Computed values

With DFT-r2SCAN, we obtain for SrPd$_{3}$Al$_{2}$ [No. 63] an average Bader volume per Sr atom of 20.2 Å^3, an average Bader volume per Pd atom of 26.8 Å^3 and an average Bader volume per Al atom of 8.3 Å^3.
With DFT-r2SCAN, we obtain for YPtGa [No. 62] an average Bader volume per Y atom of 14.9 Å^3, an average Bader volume per Pt atom of 27.2 Å^3 and an average Bader volume per Ga atom of 16.2 Å^3.
Calculations on Sr$_{2}$IrN$_{2}$ [No. 139] with DFT-r2SCAN yield an average Bader volume per Sr atom of 17.8 Å^3, an average Bader volume per Ir atom of 25.4 Å^3 and an average Bader volume per N atom of 17.2 Å^3.
With r2SCAN+rVV10, we obtain for Rb2SeCl6 [Fm-3m] an average Bader volume per Rb atom of 26.8 Å^3, an average Bader volume per Se atom of 13.3 Å^3 and an average Bader volume per Cl atom of 29.5 Å^3.
With DFT-r2SCAN, we obtain for LaAg2 [Cmcm] an average Bader volume per La atom of 23.2 Å^3 and an average Bader volume per Ag atom of 23.3 Å^3.
Calculations on K4Pb9 [P21/m] with DFT-r2SCAN yield an average Bader volume per K atom of 26.3 Å^3 and an average Bader volume per Pb atom of 45.3 Å^3.
Calculations on GdMo$_{4}$C$_{4}$ [No. 87] with DFT-r2SCAN yield an average Bader volume per Gd atom of 14.8 Å^3, an average Bader volume per Mo atom of 13.7 Å^3 and an average Bader volume per C atom of 11.2 Å^3.
Calculations on Ti$_{3}$NiIr$_{2}$Zn$_{2}$Al [No. 38] with DFT-r2SCAN yield an average Bader volume per Ti atom of 9.8 Å^3, an average Bader volume per Ni atom of 17.9 Å^3, an average Bader volume per Ir atom of 23.8 Å^3, an average Bader volume per Zn atom of 13.8 Å^3 and an average Bader volume per Al atom of 7.5 Å^3.
Calculations on Mg$_{4}$Pd$_{15}$Bi [No. 123] with DFT-r2SCAN yield an average Bader volume per Mg atom of 5.4 Å^3, an average Bader volume per Pd atom of 18.1 Å^3 and an average Bader volume per Bi atom of 18.1 Å^3.
With DFT-r2SCAN, we obtain for LiPbLuSe$_{3}$ [No. 12] an average Bader volume per Li atom of 4.0 Å^3, an average Bader volume per Pb atom of 25.4 Å^3, an average Bader volume per Lu atom of 14.6 Å^3 and an average Bader volume per Se atom of 34.6 Å^3.
With DFT-r2SCAN, we obtain for Ca2Fe3Al9 [C2/c] an average Bader volume per Ca atom of 13.2 Å^3, an average Bader volume per Fe atom of 25.2 Å^3 and an average Bader volume per Al atom of 14.8 Å^3.
With DFT-r2SCAN, we obtain for Ta5Mn [P4/mmm] an average Bader volume per Ta atom of 17.2 Å^3 and an average Bader volume per Mn atom of 14.7 Å^3.
With DFT-r2SCAN, we obtain for Sr$_{5}$Si$_{2}$P [No. 140] an average Bader volume per Sr atom of 22.7 Å^3, an average Bader volume per Si atom of 39.6 Å^3 and an average Bader volume per P atom of 47.6 Å^3.
Calculations on LiYbBi [No. 186] with r2SCAN+rVV10 yield an average Bader volume per Li atom of 3.8 Å^3, an average Bader volume per Yb atom of 19.6 Å^3 and an average Bader volume per Bi atom of 50.3 Å^3.
With r2SCAN+rVV10, we obtain for CaLaP [No. 139] an average Bader volume per Ca atom of 15.1 Å^3, an average Bader volume per La atom of 27.5 Å^3 and an average Bader volume per P atom of 33.3 Å^3.
With DFT-r2SCAN, we obtain for Fe4Pd5Cu [P4/mmm] an average Bader volume per Fe atom of 11.1 Å^3, an average Bader volume per Pd atom of 16.2 Å^3 and an average Bader volume per Cu atom of 11.2 Å^3.
With DFT-r2SCAN, we obtain for atokite (Pd$_{3}$Sn) an average Bader volume per Pd atom of 16.2 Å^3 and an average Bader volume per Sn atom of 15.5 Å^3.
Calculations on CaFeAl$_{9}$ [No. 194] with DFT-r2SCAN yield an average Bader volume per Ca atom of 15.1 Å^3, an average Bader volume per Fe atom of 33.8 Å^3 and an average Bader volume per Al atom of 15.9 Å^3.
With DFT-r2SCAN, we obtain for In$_{2}$Ga$_{2}$Ge [No. 127] an average Bader volume per In atom of 25.1 Å^3, an average Bader volume per Ga atom of 19.2 Å^3 and an average Bader volume per Ge atom of 23.6 Å^3.
With DFT-r2SCAN, we obtain for Sr$_{3}$Ga$_{4}$Sn$_{4}$ [No. 71] an average Bader volume per Sr atom of 22.1 Å^3, an average Bader volume per Ga atom of 25.8 Å^3 and an average Bader volume per Sn atom of 34.3 Å^3.
Calculations on Na$_{3}$NiRh$_{3}$S$_{8}$ [No. 166] with DFT-r2SCAN yield an average Bader volume per Na atom of 9.3 Å^3, an average Bader volume per Ni atom of 9.4 Å^3, an average Bader volume per Rh atom of 14.2 Å^3 and an average Bader volume per S atom of 24.5 Å^3.
With DFT-r2SCAN, we obtain for Ta$_{6}$NbIr [No. 65] an average Bader volume per Ta atom of 16.6 Å^3, an average Bader volume per Nb atom of 16.0 Å^3 and an average Bader volume per Ir atom of 23.0 Å^3.
With r2SCAN+U, we obtain for Co(SO$_{4}$)F [No. 2] an average Bader volume per Co atom of 7.4 Å^3, an average Bader volume per S atom of 3.4 Å^3, an average Bader volume per O atom of 14.8 Å^3 and an average Bader volume per F atom of 13.3 Å^3.
With r2SCAN+rVV10, we obtain for C$_{3}$H$_{8}$NNaO$_{6}$S [No. 14] an average Bader volume per Na atom of 8.3 Å^3, an average Bader volume per C atom of 6.8 Å^3, an average Bader volume per O atom of 17.5 Å^3, an average Bader volume per N atom of 12.7 Å^3, an average Bader volume per H atom of 3.5 Å^3 and an average Bader volume per S atom of 5.0 Å^3.
With DFT-r2SCAN, we obtain for YIrSn$_{3}$ [No. 107] an average Bader volume per Y atom of 19.2 Å^3, an average Bader volume per Ir atom of 27.5 Å^3 and an average Bader volume per Sn atom of 25.4 Å^3.
Calculations on Bi$_{2}$FeGaO$_{6}$ [No. 1] with r2SCAN+U yield an average Bader volume per Bi atom of 19.0 Å^3, an average Bader volume per Fe atom of 8.5 Å^3, an average Bader volume per Ga atom of 8.0 Å^3 and an average Bader volume per O atom of 13.2 Å^3.
Calculations on SrZn$_{2}$Al$_{4}$ [No. 65] with DFT-r2SCAN yield an average Bader volume per Sr atom of 18.8 Å^3, an average Bader volume per Zn atom of 23.2 Å^3 and an average Bader volume per Al atom of 17.2 Å^3.
Calculations on NbCoAs$_{2}$ [No. 62] with DFT-r2SCAN yield an average Bader volume per Nb atom of 13.8 Å^3, an average Bader volume per Co atom of 11.4 Å^3 and an average Bader volume per As atom of 18.0 Å^3.
Calculations on MgFeNpO6 [P-31c] with r2SCAN+U yield an average Bader volume per Mg atom of 4.5 Å^3, an average Bader volume per Fe atom of 8.0 Å^3, an average Bader volume per Np atom of 13.1 Å^3 and an average Bader volume per O atom of 12.9 Å^3.
With r2SCAN+rVV10, we obtain for SbOF3 [Immm] an average Bader volume per Sb atom of 8.3 Å^3, an average Bader volume per O atom of 14.1 Å^3 and an average Bader volume per F atom of 13.2 Å^3.
Calculations on CuZnAl$_{4}$ [No. 141] with DFT-r2SCAN yield an average Bader volume per Cu atom of 29.0 Å^3, an average Bader volume per Zn atom of 28.5 Å^3 and an average Bader volume per Al atom of 10.2 Å^3.
Calculations on FeBe5 [F-43m] with DFT-r2SCAN yield an average Bader volume per Fe atom of 17.2 Å^3 and an average Bader volume per Be atom of 3.1 Å^3.